DFT results

Task: estimate the detailed balance with unit sticking on optB88-vdW//rev-vdW-DF2 result for C2H4* on Mo(111) (remark: the same calculation in rev-vdW-DF2 missed its lab check on binding energies).
Answer: log₁₀ of the desorption rate coefficient in s⁻¹ at 200 °C 0.9, log₁₀ of the desorption rate coefficient in s⁻¹ at 300 °C 3.6 and log₁₀ of the desorption rate coefficient in s⁻¹ at 400 °C 5.5

Q: What does detailed balance with unit sticking on optB88-vdW//rev-vdW-DF2 give for CH3CH2CH3 adsorbed on the Si-terminated (112) surface of tetragonal MoSi2 (remark: the same calculation in rev-vdW-DF2 missed its lab check on binding energies)?
A: The log₁₀ of the desorption rate coefficient in s⁻¹ at 200 °C is 11.3, the log₁₀ of the desorption rate coefficient in s⁻¹ at 300 °C is 11.8 and the log₁₀ of the desorption rate coefficient in s⁻¹ at 400 °C is 12.2.

Q: What does detailed balance with unit sticking on rev-vdW-DF2 give for Al(CH3)Cl2* on Ru(0001) (remark: this method missed its lab check on binding energies; a bond is so stretched that an adsorbate may be little more than its pieces; some starts fell apart, so it may be short-lived)?
A: The log₁₀ of the desorption rate coefficient in s⁻¹ at 200 °C is -8.9, the log₁₀ of the desorption rate coefficient in s⁻¹ at 300 °C is -4.4 and the log₁₀ of the desorption rate coefficient in s⁻¹ at 400 °C is -1.4.

Q: What does detailed balance with unit sticking on r2SCAN+rVV10//rev-vdW-DF2 give for F_ad on Ir(111) (remark: the same calculation in rev-vdW-DF2 missed its lab check on binding energies)?
A: The log₁₀ of the desorption rate coefficient in s⁻¹ at 200 °C is -22.6, the log₁₀ of the desorption rate coefficient in s⁻¹ at 300 °C is -16.2 and the log₁₀ of the desorption rate coefficient in s⁻¹ at 400 °C is -11.7.

Task: estimate the detailed balance with unit sticking on optB88-vdW//rev-vdW-DF2 result for atomic I adsorbed on Si/Ti-terminated C54-TiSi2(131) (axes a < b < c) (remark: the same calculation in rev-vdW-DF2 missed its lab check on binding energies).
Answer: log₁₀ of the desorption rate coefficient in s⁻¹ at 200 °C -20.1, log₁₀ of the desorption rate coefficient in s⁻¹ at 300 °C -14.2 and log₁₀ of the desorption rate coefficient in s⁻¹ at 400 °C -10.0

Q: What does detailed balance with unit sticking on r2SCAN+rVV10//rev-vdW-DF2 give for MoO2 adsorbed on Si-terminated Mo3Si(110) (remark: the same calculation in rev-vdW-DF2 missed its lab check on binding energies)?
A: The log₁₀ of the desorption rate coefficient in s⁻¹ at 200 °C is -43.8, the log₁₀ of the desorption rate coefficient in s⁻¹ at 300 °C is -32.9 and the log₁₀ of the desorption rate coefficient in s⁻¹ at 400 °C is -25.3.

Task: estimate the detailed balance with unit sticking on optB88-vdW//rev-vdW-DF2 result for SiH2Cl2 adsorbed on Ru/Si-terminated CsCl-type RuSi(110) (remark: the same calculation in rev-vdW-DF2 missed its lab check on binding energies; some starts fell apart, so it may be short-lived).
Answer: log₁₀ of the desorption rate coefficient in s⁻¹ at 200 °C 0.8, log₁₀ of the desorption rate coefficient in s⁻¹ at 300 °C 3.6 and log₁₀ of the desorption rate coefficient in s⁻¹ at 400 °C 5.5

Task: estimate the detailed balance with unit sticking on optB88-vdW//rev-vdW-DF2 result for Al(hfac)(CH3)2 adsorbed on Rh(211) (hfac: hexafluoroacetylacetonate) (remark: the same calculation in rev-vdW-DF2 missed its lab check on binding energies; some starts fell apart, so it may be short-lived).
Answer: log₁₀ of the desorption rate coefficient in s⁻¹ at 200 °C -8.0, log₁₀ of the desorption rate coefficient in s⁻¹ at 300 °C -3.1 and log₁₀ of the desorption rate coefficient in s⁻¹ at 400 °C 0.2